Relaxed structures from a DFT study of an O vacancy near the interface of amorphous Al2O3 on amorphous SiO2

They can include metastable forms and reference structures, such as a clean host or a free molecule. Learned potentials proposed many of the starting structures, and made any amorphous part.

A reaction's end (Al52H2O147Si35, charge +2), relaxed in r2SCAN:
236
Lattice="11 0 0 0 11 0 0 0 24.3453" pbc="T T T"
Al 2.402 8.391 0.025
Al 5.368 1.004 0.128
Al 2.523 2.917 0.128
O 2.893 6.346 0.177
Si 7.141 7.415 0.227
O 1.071 1.961 0.368
Si 8.928 5.159 0.406
O 4.205 8.705 0.352
O 4.093 2.167 0.512
Al 6.032 4.812 0.574
O 2.377 10.283 0.593
Al 0.882 0.221 0.735
Al 10.544 2.819 0.836
O 7.685 4.35 1.148
O 9.476 1.543 1.179
O 6.094 6.543 1.174
Al 9.863 7.768 1.198
O 8.104 8.313 1.228
O 9.568 6.046 1.65
Al 3.838 10.016 1.59
O 5.146 0.19 1.736
O 1.876 7.983 1.683
O 2.665 3.73 1.759
Al 2.409 6.304 1.91
O 5.468 4.119 2.081
Al 4.197 2.961 2.17
O 10.946 3.559 2.399
Al 8.522 1.265 2.55
O 0.626 10.871 2.491
O 10.523 8.538 2.572
Al 7.429 9.095 2.801
Al 1.267 9.199 2.832
O 7.508 10.837 2.773
Al 5.47 6.771 2.901
Al 7.161 4.105 2.988
Al 10.349 5.159 2.989
O 1.234 5.548 2.991
O 5.828 8.457 2.978
O 7.108 2.271 3.11
Al 5.945 0.862 3.242
Al 1.547 3.685 3.183
O 3.724 6.431 3.156
O 3.078 9.871 3.17
O 4.434 1.998 3.629
O 8.789 4.371 3.71
Al 0.328 0.883 3.897
O 1.672 1.997 3.893
O 6.399 5.614 3.949
O 9.605 1.352 3.965
O 8.4 8.397 4.079
O 10.174 6.28 4.33
Al 10.204 8.009 4.292
O 2.792 4.061 4.439
O 0.971 8.586 4.486
Al 3.044 5.758 4.715
Al 3.878 10.295 4.662
O 5.562 10.845 4.679
Al 3.175 2.339 4.975
Al 9.139 5.199 5.336
Al 9.408 2.376 5.393
O 10.896 3.279 5.44
O 0.253 10.912 5.453
O 3.019 0.541 5.607
O 3.564 8.819 5.623
O 4.397 5.723 5.822
Al 6.228 5.939 5.76
Al 7.883 8.228 5.773
Al 1.873 8.35 5.919
O 8.39 3.658 6.091
O 8.036 6.406 6.058
O 1.986 6.605 6.053
O 7.975 10.04 6.12
Al 6.505 0.04 6.212
O 6.112 7.72 6.17
O 9.855 8.359 6.178
Al 9.702 10.424 6.418
Al 1.603 0.173 6.559
O 9.484 1.23 6.737
O 6.545 1.664 6.669
O 3.513 2.974 6.71
O 10.333 5.478 6.724
Al 4.731 8.514 6.881
Al 10.966 3.909 7.034
O 6.09 4.607 7.061
Al 7.111 3.175 7.163
Al 4.317 4.569 7.248
O 5.611 9.98 7.25
O 1.691 9.523 7.339
Al 9.795 6.932 7.536
O 1.278 1.431 7.74
O 1.52 4.243 7.735
Al 1.806 5.963 7.714
Al 2.495 2.812 8.248
O 10.128 10.472 8.18
Al 10.492 1.297 8.306
O 3.479 5.909 8.334
O 10.133 3.087 8.397
O 0.476 6.989 8.431
O 8.773 8.108 8.521
O 4.006 8.773 8.57
O 8.732 5.681 8.76
O 7.358 3.292 8.989
O 4.211 3.669 9.013
Al 2.421 9.398 8.966
Al 5.731 9.614 8.97
Al 8.951 9.695 9.214
Al 8.991 4.038 9.347
Al 7.75 6.986 9.385
O 7.332 10.368 9.357
O 5.098 0.227 9.585
O 6.218 7.908 9.628
Al 5.819 3.671 9.822
O 1.938 2.699 9.974
O 2.476 10.836 10.017
Al 3.675 5.311 10.097
O 10.804 1.002 10.19
Al 0.638 6.851 10.181
O 1.744 5.472 10.285
O 5.566 5.302 10.426
O 1.856 8.26 10.363
Al 6.687 0.659 10.472
Al 1.493 1.236 10.839
O 9.529 9.825 10.838
Al 4.048 0.15 10.94
O 9.815 4.137 10.898
O 8.273 1.184 11.01
O 5.845 2.387 11.087
O 7.796 6.72 11.127
Si 9.64 0.365 11.235
O 3.973 6.9 11.182
Al 5.892 6.952 11.214
Al 1.49 3.94 11.304
O 10.381 7.227 11.265
Si 2.916 8.004 11.586
O 3.295 4.136 11.727
O 5.639 10.882 11.876
H 3.525 9.268 12.029
O 3.001 0.875 12.127
O 0.914 2.362 12.22
O 7.567 3.939 12.151
Si 9.058 7.025 12.156
Si 9.146 4.238 12.372
Si 6.401 2.949 12.572
O 10.227 0.555 12.732
O 0.885 4.921 12.68
O 5.983 7.807 12.749
O 1.997 7.454 12.92
O 9.232 5.692 13.051
O 8.583 8.2 13.148
Si 10.755 1.971 13.342
O 5.317 3.879 13.335
Si 3.714 3.988 13.302
H 1.408 8.11 13.335
O 9.658 3.123 13.389
Si 6.023 0.203 13.455
O 6.769 1.647 13.451
Si 1.599 5.83 13.729
Si 3.195 1.052 13.766
Si 7.084 8.398 13.784
O 3.132 2.647 14.021
O 6.911 10.017 14.006
O 3.075 5.278 14.098
O 4.6 0.39 14.191
O 2.067 0.167 14.484
O 0.659 6.494 14.806
O 0.146 1.761 14.878
O 7.001 7.746 15.245
Si 1.019 0.645 15.656
O 0.178 10.402 16.184
Si 10.942 6.552 16.283
O 9.779 5.446 16.439
O 10.317 8.026 16.46
O 1.849 1.328 16.821
Si 6.844 7.853 16.858
O 5.374 7.295 17.219
O 1.145 6.29 17.296
O 7.076 9.43 17.291
Si 10.649 9.364 17.318
O 7.784 6.734 17.545
O 8.136 1.188 17.617
O 1.724 3.756 17.653
Si 8.813 5.515 17.768
O 3.185 8.33 17.906
O 8.173 4.014 17.954
Si 1.875 2.237 18.148
O 9.407 9.974 18.111
Si 7.928 10.598 18.105
Si 1.866 5.237 18.28
O 3.417 5.699 18.287
Si 4.208 7.127 18.297
O 0.708 8.998 18.453
Si 7.987 2.522 18.609
O 3.299 2.017 18.878
O 9.751 6.067 18.974
Si 2.206 9.004 19
O 0.734 1.729 19.198
O 6.499 2.291 19.238
O 2.628 10.521 19.242
O 7.241 10.769 19.569
O 1.098 5.208 19.709
O 4.73 7.296 19.834
Si 3.317 0.789 19.945
O 9.034 2.436 19.864
Si 6.312 0.967 20.18
O 4.813 0.413 20.276
Si 10.66 5.733 20.283
O 2.34 8.109 20.34
Si 0.774 1.404 20.811
O 9.695 4.715 21.074
Si 3.676 7.529 21.058
O 2.354 1.214 21.199
Si 9.57 3.142 21.241
O 10.926 0.121 21.272
O 0.002 6.84 21.367
O 0.074 2.632 21.582
O 6.63 1.374 21.68
O 3.398 6.192 21.903
O 4.298 8.643 22.046
O 9.915 8.967 22.125
O 8.581 2.835 22.475
Si 10.088 10.508 22.536
Si 0.021 7.873 22.595
O 8.653 0.211 22.746
Si 7.721 1.517 22.846
O 1.529 8.364 22.905
O 2.51 4.069 23.232
Si 3.452 5.362 23.285
Si 5.065 9.153 23.339
O 5.141 10.725 23.369
O 6.475 8.359 23.488
O 4.98 4.908 23.602
O 8.018 6.223 23.872
O 10.507 7.338 24.035
O 10.835 10.517 23.953
O 6.897 1.74 24.217
O 10.046 4.189 24.218

A reaction's end (Al52H2O147Si35, charge +2), relaxed in r2SCAN:
236
Lattice="11 0 0 0 11 0 0 0 24.3453" pbc="T T T"
Al 2.4 8.393 0.028
Al 5.363 1.014 0.133
Al 2.522 2.925 0.132
O 2.896 6.356 0.186
Si 7.132 7.419 0.213
O 1.073 1.968 0.376
Si 8.926 5.171 0.392
O 4.204 8.712 0.368
O 4.092 2.179 0.519
Al 6.034 4.819 0.568
O 2.372 10.29 0.595
Al 0.878 0.227 0.742
Al 10.544 2.828 0.832
O 7.686 4.354 1.136
O 9.476 1.554 1.178
O 6.098 6.547 1.177
Al 9.854 7.786 1.182
O 8.093 8.328 1.208
O 9.553 6.064 1.638
Al 3.832 10.028 1.589
O 5.136 0.205 1.745
O 1.882 7.989 1.693
O 2.675 3.753 1.761
Al 2.417 6.312 1.917
O 5.474 4.135 2.088
Al 4.202 2.974 2.172
O 10.948 3.568 2.398
Al 8.522 1.265 2.543
O 0.621 10.878 2.499
O 10.518 8.55 2.559
Al 7.415 9.103 2.777
Al 1.264 9.208 2.832
O 7.5 10.843 2.767
Al 5.48 6.774 2.904
Al 7.167 4.103 2.971
Al 10.356 5.18 2.96
O 1.229 5.559 2.983
O 5.818 8.465 2.974
O 7.111 2.276 3.107
Al 5.943 0.873 3.242
Al 1.551 3.697 3.173
O 3.735 6.427 3.172
O 3.068 9.889 3.168
O 4.439 2.021 3.64
O 8.794 4.383 3.678
Al 0.337 0.897 3.902
O 1.692 1.999 3.856
O 9.602 1.335 3.962
O 6.416 5.624 3.972
O 8.381 8.389 4.051
O 10.155 6.295 4.308
Al 10.192 8.024 4.271
O 2.776 4.07 4.456
O 0.96 8.591 4.488
Al 3.069 5.758 4.73
Al 3.87 10.314 4.654
O 5.554 10.859 4.68
Al 3.158 2.342 4.97
Al 9.109 5.201 5.286
Al 9.424 2.332 5.401
O 10.95 3.159 5.471
O 0.255 10.925 5.465
O 3.009 0.554 5.611
O 3.56 8.83 5.6
Al 7.864 8.259 5.74
Al 6.227 5.94 5.777
O 4.404 5.704 5.864
Al 1.872 8.363 5.918
O 8.408 3.643 6.042
O 2.011 6.614 6.045
O 8.066 6.431 6.113
O 6.109 7.727 6.132
O 9.825 8.378 6.145
O 7.963 10.056 6.098
Al 6.497 0.058 6.212
Al 9.698 10.413 6.415
Al 1.605 0.163 6.577
O 6.526 1.681 6.673
O 3.468 2.976 6.735
O 10.303 5.427 6.659
O 9.453 1.212 6.763
Al 4.734 8.534 6.851
Al 10.937 3.877 7.022
O 6.127 4.594 7.06
Al 7.165 3.166 7.154
O 5.612 9.988 7.245
Al 4.349 4.507 7.259
Al 9.691 6.883 7.429
O 1.708 9.52 7.351
Al 1.79 5.952 7.677
O 1.278 1.411 7.77
O 1.456 4.251 7.776
Al 2.423 2.807 8.246
O 10.137 10.445 8.173
Al 10.489 1.268 8.326
O 0.404 6.96 8.298
O 10.151 3.059 8.406
O 3.422 5.774 8.386
O 8.783 8.077 8.526
O 4.013 8.725 8.526
O 8.784 5.664 8.815
O 7.471 3.266 8.961
O 4.357 3.612 9.016
Al 2.452 9.38 8.995
Al 5.738 9.58 8.962
Al 8.949 9.681 9.204
O 7.338 10.35 9.338
Al 9.073 4.02 9.396
Al 7.775 6.963 9.436
O 5.098 0.133 9.645
O 6.235 7.891 9.604
Al 5.97 3.62 9.808
O 1.909 2.79 9.992
Al 0.335 7.055 10.016
O 2.499 10.823 10.046
Al 3.918 5.161 10.051
O 10.845 0.992 10.191
O 1.76 8.237 10.261
O 5.708 5.263 10.399
Al 6.706 0.616 10.494
O 1.599 5.814 10.525
Al 1.54 1.258 10.848
O 9.545 9.822 10.816
O 9.978 4.152 10.928
Al 4.066 0.053 11.017
O 8.307 1.171 10.966
O 3.982 6.837 10.968
O 5.925 2.362 11.064
Si 9.671 0.356 11.229
O 7.72 6.712 11.182
Al 5.852 6.985 11.197
O 10.197 7.293 11.208
Si 2.442 7.103 11.268
Al 1.398 3.965 11.398
O 3.274 4.242 11.655
O 5.699 10.914 11.926
O 3.049 0.933 12.115
O 7.667 3.921 12.056
O 0.919 2.329 12.239
Si 8.973 7.049 12.207
H 4.074 9.184 12.223
H 3.353 9.421 12.171
Si 9.232 4.253 12.389
Si 6.472 2.974 12.532
O 10.21 0.548 12.739
O 5.899 7.902 12.708
O 0.907 4.828 12.844
O 2.003 7.26 12.777
O 9.246 5.71 13.062
O 5.356 3.937 13.202
O 8.491 8.214 13.188
Si 3.743 4.076 13.256
Si 10.757 1.947 13.368
O 9.67 3.114 13.404
Si 6.057 0.274 13.5
O 6.829 1.707 13.466
Si 1.65 5.932 13.725
Si 3.22 1.131 13.758
Si 6.988 8.439 13.801
O 3.171 2.728 13.958
O 3.146 5.327 14.088
O 6.886 10.055 14.073
O 4.631 0.497 14.207
O 2.103 0.249 14.48
O 0.121 1.737 14.905
O 0.724 6.472 14.881
O 6.874 7.745 15.236
Si 1.042 0.645 15.665
O 0.227 10.386 16.188
Si 10.966 6.554 16.303
O 9.799 5.441 16.458
O 10.306 8.019 16.48
O 1.852 1.344 16.836
Si 6.809 7.851 16.859
O 5.358 7.282 17.266
O 7.061 9.428 17.286
Si 10.65 9.364 17.312
O 1.113 6.323 17.393
O 7.781 6.735 17.503
O 8.109 1.2 17.613
O 1.715 3.769 17.679
Si 8.807 5.519 17.759
O 8.152 4.021 17.946
O 3.169 8.338 17.93
O 9.4 10.001 18.077
Si 7.914 10.603 18.092
Si 1.869 2.248 18.163
Si 1.842 5.242 18.328
Si 4.184 7.133 18.332
O 3.394 5.705 18.355
O 0.682 9.019 18.481
Si 7.97 2.534 18.607
O 3.291 2.024 18.899
O 9.708 6.063 18.998
Si 2.182 9.012 19.015
O 0.728 1.731 19.214
O 6.487 2.298 19.25
O 2.616 10.524 19.272
O 7.231 10.771 19.56
O 1.061 5.174 19.751
O 9.02 2.454 19.865
O 4.716 7.324 19.866
Si 3.307 0.795 19.963
Si 6.304 0.966 20.181
O 4.805 0.418 20.293
Si 10.626 5.731 20.296
O 2.31 8.112 20.357
Si 0.767 1.416 20.826
O 9.662 4.728 21.111
Si 3.649 7.545 21.073
O 2.347 1.227 21.22
Si 9.554 3.151 21.245
O 10.922 0.135 21.303
O 10.98 6.853 21.363
O 0.06 2.647 21.588
O 6.63 1.363 21.685
O 3.384 6.202 21.915
O 4.252 8.662 22.072
O 9.902 8.976 22.137
O 8.574 2.834 22.486
Si 0.008 7.876 22.592
Si 10.081 10.514 22.555
O 8.644 0.21 22.776
Si 7.713 1.517 22.853
O 1.513 8.366 22.919
O 2.499 4.079 23.241
Si 3.444 5.37 23.29
Si 5.051 9.161 23.345
O 5.136 10.731 23.383
O 6.456 8.355 23.475
O 4.971 4.911 23.607
O 8.004 6.224 23.859
O 10.492 7.328 24.028
O 10.82 10.509 23.979
O 6.89 1.75 24.226
O 10.051 4.201 24.219

A reaction's end (Al52H2O147Si35, charge +2), relaxed in HSE06:
236
Lattice="11 0 0 0 11 0 0 0 24.3453" pbc="T T T"
Al 2.382 8.403 0.033
Al 5.366 1.012 0.117
Al 2.518 2.916 0.132
O 2.888 6.347 0.19
Si 7.132 7.426 0.244
O 4.179 8.729 0.344
O 1.06 1.968 0.37
Si 8.911 5.168 0.417
O 4.093 2.174 0.508
Al 6.017 4.831 0.587
O 2.337 10.29 0.599
Al 0.842 0.233 0.741
Al 10.537 2.826 0.846
O 9.493 1.534 1.199
O 7.667 4.364 1.155
O 6.081 6.555 1.183
Al 9.856 7.768 1.203
O 8.1 8.315 1.242
Al 3.809 10.046 1.573
O 5.135 0.198 1.725
O 9.564 6.049 1.652
O 1.873 7.989 1.69
O 2.657 3.718 1.761
Al 2.406 6.316 1.918
O 5.457 4.123 2.085
Al 4.19 2.962 2.169
O 10.941 3.568 2.402
O 0.611 10.879 2.5
Al 8.515 1.27 2.555
O 10.523 8.539 2.571
Al 7.426 9.102 2.81
Al 1.26 9.21 2.831
O 7.497 10.845 2.771
Al 5.464 6.775 2.912
Al 7.149 4.111 2.991
Al 10.342 5.161 2.993
O 1.232 5.55 2.99
O 5.838 8.452 2.995
O 7.099 2.276 3.1
Al 5.935 0.867 3.229
Al 1.542 3.693 3.182
O 3.719 6.438 3.161
O 3.069 9.89 3.159
O 4.42 1.995 3.622
O 8.777 4.379 3.709
Al 0.316 0.893 3.902
O 1.654 2.01 3.903
O 6.387 5.612 3.949
O 9.594 1.359 3.973
O 8.41 8.417 4.082
O 10.168 6.284 4.328
Al 10.204 8.014 4.292
O 2.792 4.065 4.432
O 0.966 8.595 4.486
Al 3.868 10.316 4.648
Al 3.043 5.758 4.716
O 5.553 10.856 4.668
Al 3.161 2.345 4.97
Al 9.13 5.207 5.335
Al 9.402 2.395 5.389
O 10.876 3.312 5.431
O 0.244 10.919 5.455
O 3.004 0.549 5.6
O 3.56 8.836 5.602
O 4.393 5.729 5.82
Al 6.221 5.946 5.759
Al 7.886 8.231 5.769
Al 1.876 8.358 5.913
O 8.019 6.411 6.042
O 8.383 3.669 6.088
O 1.993 6.615 6.056
O 7.973 10.045 6.117
Al 6.506 0.05 6.193
O 6.112 7.731 6.169
O 9.85 8.36 6.178
Al 9.693 10.447 6.412
Al 1.595 0.175 6.56
O 6.55 1.669 6.649
O 9.482 1.249 6.729
O 3.498 2.977 6.701
O 10.311 5.493 6.728
Al 4.731 8.538 6.852
Al 10.947 3.925 7.03
O 6.077 4.603 7.045
Al 7.103 3.179 7.148
Al 4.309 4.563 7.236
O 5.604 10.005 7.233
O 1.695 9.526 7.333
Al 9.82 6.959 7.534
O 1.27 1.437 7.734
O 1.506 4.247 7.718
Al 1.81 5.962 7.717
Al 2.479 2.82 8.242
O 10.114 10.494 8.171
Al 10.489 1.313 8.298
O 3.482 5.886 8.328
O 10.118 3.099 8.392
O 0.482 6.985 8.426
O 8.787 8.128 8.514
O 4.014 8.773 8.534
O 8.718 5.694 8.774
Al 5.714 9.619 8.945
O 7.343 3.293 8.972
O 4.199 3.643 8.998
Al 2.425 9.379 8.962
Al 8.943 9.72 9.205
Al 8.97 4.045 9.336
Al 7.779 7.015 9.379
O 7.311 10.361 9.354
O 5.072 0.177 9.633
O 6.223 7.909 9.6
Al 5.799 3.631 9.801
O 1.923 2.703 9.968
O 2.453 10.817 10.015
Al 3.655 5.286 10.086
O 10.791 1.009 10.181
Al 0.655 6.854 10.182
O 1.751 5.464 10.257
O 1.876 8.233 10.316
O 5.555 5.265 10.396
Al 6.663 0.633 10.491
Al 1.49 1.235 10.827
O 9.508 9.841 10.83
O 9.767 4.139 10.893
Al 4.007 0.043 10.975
O 8.25 1.175 10.996
O 5.853 2.372 11.087
O 7.727 6.777 11.144
O 4.032 6.947 11.144
Al 5.857 6.899 11.087
Si 9.628 0.379 11.224
O 10.305 7.213 11.159
Al 1.495 3.946 11.314
Si 2.858 7.95 11.612
O 3.304 4.137 11.701
O 5.643 10.833 11.905
H 3.52 9.245 11.963
O 3.004 0.865 12.125
Si 9.052 7.024 12.119
O 0.912 2.349 12.213
O 7.556 3.942 12.189
Si 9.139 4.241 12.375
Si 6.387 2.949 12.571
O 10.191 0.579 12.723
O 0.898 4.923 12.666
O 2.009 7.368 12.814
O 5.989 7.649 12.919
O 9.204 5.713 13.028
O 8.573 8.219 13.112
Si 10.753 1.978 13.336
O 5.3 3.88 13.322
Si 3.69 4.008 13.29
O 9.67 3.144 13.393
Si 5.998 0.214 13.467
O 6.754 1.643 13.453
H 5.311 7.284 13.505
Si 1.625 5.959 13.62
Si 3.179 1.061 13.76
Si 7.206 8.437 13.91
O 3.13 2.654 13.999
O 6.876 10.006 14.034
O 3.09 5.313 14.052
O 4.586 0.394 14.201
O 2.065 0.183 14.486
O 0.673 6.43 14.797
O 0.126 1.747 14.87
O 7.048 7.735 15.312
Si 1.009 0.641 15.646
Si 10.975 6.535 16.245
O 0.17 10.405 16.184
O 9.784 5.455 16.44
O 10.339 8.01 16.447
O 1.835 1.332 16.809
Si 6.867 7.839 16.947
O 5.389 7.276 17.233
O 1.141 6.282 17.306
Si 10.671 9.343 17.303
O 7.089 9.416 17.332
O 8.165 1.17 17.621
O 7.797 6.713 17.601
O 1.71 3.748 17.667
Si 8.848 5.498 17.777
O 8.199 3.999 17.939
O 3.21 8.31 17.906
Si 1.872 2.228 18.139
O 9.426 9.943 18.107
Si 7.963 10.591 18.128
Si 1.864 5.23 18.278
O 3.421 5.678 18.275
Si 4.21 7.098 18.306
O 0.735 8.993 18.436
Si 8.013 2.514 18.6
O 3.301 2.011 18.858
O 9.769 6.038 18.991
Si 2.229 8.996 18.987
O 0.745 1.702 19.191
O 6.522 2.287 19.218
O 2.659 10.51 19.214
O 7.27 10.774 19.582
O 1.12 5.213 19.718
O 4.736 7.26 19.839
Si 3.33 0.782 19.918
O 9.053 2.436 19.856
O 4.83 0.417 20.241
Si 6.325 0.973 20.167
Si 10.681 5.719 20.296
O 2.364 8.116 20.336
Si 0.79 1.385 20.8
O 9.722 4.698 21.087
Si 3.688 7.522 21.061
O 2.37 1.191 21.176
Si 9.595 3.126 21.235
O 10.933 0.116 21.274
O 0.006 6.83 21.379
O 0.099 2.619 21.564
O 6.624 1.388 21.667
O 3.398 6.198 21.918
O 4.324 8.634 22.037
O 9.921 8.961 22.113
O 8.608 2.802 22.463
Si 10.084 10.501 22.525
Si 0.017 7.869 22.599
O 8.64 0.188 22.715
Si 7.723 1.502 22.827
O 1.522 8.36 22.912
O 2.511 4.073 23.243
Si 3.447 5.368 23.299
Si 5.055 9.163 23.34
O 5.115 10.734 23.363
O 6.466 8.382 23.519
O 4.974 4.918 23.612
O 8.004 6.235 23.888
O 10.813 10.524 23.946
O 10.494 7.349 24.038
O 6.905 1.72 24.199
O 10.015 4.186 24.231

A reaction's end (Al52H2O147Si35, charge +2), relaxed in HSE06:
236
Lattice="11 0 0 0 11 0 0 0 24.3453" pbc="T T T"
Al 2.389 8.399 0.041
Al 5.371 1.021 0.124
Al 2.525 2.924 0.141
O 2.897 6.356 0.204
Si 7.126 7.424 0.233
O 1.071 1.974 0.384
Si 8.914 5.173 0.403
O 4.186 8.732 0.371
O 4.1 2.184 0.52
Al 6.027 4.832 0.583
O 2.341 10.291 0.609
Al 0.848 0.237 0.75
Al 10.542 2.83 0.845
O 7.675 4.363 1.15
O 9.498 1.541 1.204
O 6.09 6.555 1.192
Al 9.85 7.784 1.188
O 8.092 8.324 1.225
O 9.558 6.062 1.639
Al 3.812 10.054 1.581
O 5.132 0.214 1.739
O 1.885 7.992 1.705
O 2.677 3.739 1.77
Al 2.422 6.32 1.93
O 5.471 4.136 2.097
Al 4.205 2.97 2.176
O 10.95 3.573 2.404
O 0.613 10.885 2.511
Al 8.522 1.264 2.553
O 10.524 8.549 2.559
Al 7.417 9.105 2.789
Al 1.264 9.219 2.832
O 7.495 10.846 2.77
Al 5.482 6.774 2.92
Al 7.163 4.105 2.977
Al 10.358 5.18 2.963
O 1.234 5.555 2.985
O 5.832 8.457 2.996
O 7.109 2.276 3.103
Al 5.941 0.875 3.238
Al 1.554 3.7 3.177
O 3.737 6.429 3.184
O 3.068 9.905 3.167
O 4.434 2.018 3.642
O 8.791 4.386 3.683
Al 0.331 0.906 3.911
O 1.686 2.007 3.869
O 9.596 1.337 3.974
O 6.413 5.619 3.978
O 8.394 8.4 4.054
O 10.156 6.297 4.303
Al 10.197 8.026 4.272
O 2.778 4.072 4.461
O 0.962 8.6 4.49
Al 3.075 5.756 4.738
Al 3.868 10.331 4.652
O 5.553 10.868 4.678
Al 3.154 2.347 4.972
Al 9.111 5.208 5.286
Al 9.419 2.341 5.406
O 10.941 3.169 5.47
O 0.254 10.929 5.47
O 3.005 0.563 5.613
O 3.566 8.848 5.6
Al 7.875 8.259 5.739
Al 6.229 5.941 5.779
O 4.406 5.706 5.869
Al 1.881 8.373 5.915
O 2.02 6.625 6.048
O 8.415 3.653 6.054
O 8.066 6.433 6.105
O 6.116 7.726 6.133
O 9.826 8.376 6.146
O 7.971 10.057 6.09
Al 6.509 0.061 6.201
Al 9.698 10.419 6.412
Al 1.602 0.169 6.579
O 6.548 1.684 6.65
O 3.461 2.983 6.743
O 10.311 5.441 6.653
O 9.453 1.216 6.76
Al 4.748 8.548 6.84
Al 10.923 3.885 7.019
O 6.123 4.592 7.051
Al 7.161 3.17 7.15
O 5.636 9.99 7.239
Al 4.349 4.51 7.264
Al 9.695 6.886 7.433
O 1.718 9.526 7.351
Al 1.785 5.954 7.673
O 1.27 1.42 7.766
O 1.442 4.256 7.775
Al 2.406 2.817 8.238
O 10.132 10.455 8.168
Al 10.483 1.275 8.314
O 0.408 6.96 8.31
O 10.139 3.064 8.399
O 3.415 5.772 8.38
O 8.794 8.081 8.523
O 4.032 8.746 8.518
O 8.771 5.672 8.786
O 7.458 3.27 8.958
O 4.364 3.627 9.02
Al 2.471 9.387 8.99
Al 5.747 9.583 8.955
Al 8.961 9.678 9.204
Al 9.056 4.033 9.376
Al 7.777 6.971 9.422
O 7.345 10.324 9.358
O 5.136 0.192 9.581
O 6.237 7.888 9.593
Al 5.968 3.623 9.82
O 1.925 2.79 9.993
Al 3.925 5.177 10.044
Al 0.357 7.063 10.027
O 2.527 10.853 10.005
O 10.842 0.995 10.179
O 1.78 8.253 10.265
O 5.71 5.264 10.403
Al 6.715 0.604 10.484
O 1.626 5.829 10.528
Al 1.523 1.261 10.839
O 9.567 9.824 10.808
Al 4.08 0.19 10.926
O 9.919 4.158 10.912
O 8.305 1.157 10.96
O 3.996 6.853 10.951
O 5.904 2.346 11.064
Si 9.675 0.355 11.22
O 7.736 6.715 11.159
Al 5.863 6.982 11.19
O 10.211 7.291 11.211
Si 2.465 7.118 11.27
Al 1.444 3.965 11.409
O 3.295 4.245 11.661
O 5.634 10.879 11.884
O 3.022 0.902 12.097
O 7.635 3.895 12.076
O 0.916 2.338 12.225
Si 8.977 7.043 12.197
Si 9.198 4.245 12.375
Si 6.451 2.938 12.542
O 10.218 0.556 12.722
O 5.913 7.826 12.722
O 0.926 4.838 12.831
O 2.038 7.261 12.78
O 9.228 5.699 13.046
O 5.348 3.894 13.231
O 8.492 8.198 13.184
Si 3.742 4.059 13.267
O 6.798 1.644 13.434
Si 10.754 1.955 13.354
O 9.666 3.116 13.385
Si 6.008 0.221 13.466
Si 3.195 1.105 13.74
Si 1.667 5.935 13.72
Si 6.984 8.397 13.796
O 3.152 2.703 13.931
O 6.849 10.014 14.029
O 3.147 5.307 14.099
O 4.601 0.473 14.189
O 2.071 0.244 14.463
H 3.807 8.358 14.648
O 0.104 1.74 14.891
O 0.731 6.471 14.868
O 6.887 7.732 15.243
H 3.626 8.678 15.296
Si 1.026 0.651 15.652
O 0.223 10.396 16.192
Si 10.982 6.556 16.292
O 9.813 5.448 16.448
O 10.331 8.022 16.474
O 1.847 1.363 16.805
Si 6.822 7.843 16.862
O 5.377 7.278 17.289
O 7.078 9.42 17.278
Si 10.663 9.363 17.31
O 1.131 6.318 17.374
O 7.793 6.727 17.499
O 8.121 1.19 17.594
O 1.716 3.773 17.681
Si 8.819 5.514 17.745
O 8.167 4.014 17.916
O 3.19 8.329 17.943
Si 1.874 2.249 18.141
O 9.411 9.992 18.075
Si 7.928 10.597 18.077
Si 1.85 5.246 18.322
Si 4.199 7.121 18.345
O 3.402 5.7 18.352
O 0.704 9.018 18.471
Si 7.983 2.529 18.578
O 3.3 2.021 18.864
O 9.713 6.054 18.987
Si 2.199 9.011 19.015
O 0.743 1.719 19.19
O 6.502 2.298 19.223
O 2.629 10.524 19.255
O 7.237 10.773 19.538
O 1.068 5.196 19.742
O 9.033 2.456 19.832
Si 3.316 0.801 19.933
O 4.72 7.3 19.88
Si 6.313 0.969 20.152
O 4.813 0.427 20.258
Si 10.628 5.734 20.288
O 2.328 8.126 20.364
Si 0.781 1.418 20.801
O 9.668 4.722 21.093
Si 3.656 7.54 21.083
O 2.361 1.237 21.189
Si 9.563 3.146 21.213
O 10.94 0.144 21.295
O 10.97 6.848 21.366
O 0.071 2.652 21.548
O 6.631 1.356 21.658
O 3.382 6.207 21.933
O 4.268 8.653 22.077
O 9.92 8.985 22.117
O 8.585 2.818 22.45
Si 10.091 10.521 22.537
Si 0.001 7.875 22.592
O 8.65 0.207 22.745
Si 7.717 1.509 22.819
O 1.506 8.349 22.934
O 2.505 4.083 23.258
Si 3.444 5.375 23.307
Si 5.045 9.168 23.354
O 5.118 10.736 23.386
O 6.45 8.371 23.507
O 4.97 4.92 23.622
O 7.987 6.226 23.877
O 10.463 7.342 24.023
O 10.817 10.525 23.964
O 6.9 1.739 24.194
O 10.022 4.189 24.23
